hafnium oxide (HfO<sub>2</sub>) (Pca2<sub>1</sub>), oxygen vacancy adjacent to the hydrogen interstitial (V<sub>O</sub>–H<sub>i</sub>), charge +1, at a 3-fold site of O, C1 symmetry by PBEsol at r2SCAN's lattice (remark: the H fills the vacancy) -> bond length H-Hf (the shortest at the defect) 2.113 Å